r2SCAN0 predicts that orthorhombic silicon dioxide [Ama2] has a formation energy per atom of -3.10 eV per atom. In the lab, SiO2 (cristobalite) shows a formation enthalpy of -909.5 kJ/mol (298 K, marked uncertain).
DFT-r2SCAN gives half-Heusler ScPtBi a net magnetization of 0.00 Bohr magnetons per atom.
r2SCAN+D4 gives tetragonal bismuth mononitride [P4/nmm] a mean atomic volume of 19.6 Å³/atom.
DFT-HSE06 predicts that orthorhombic Li2SiS3 [Cmc2_1] has a calculated minimum direct band gap of 4.35 eV.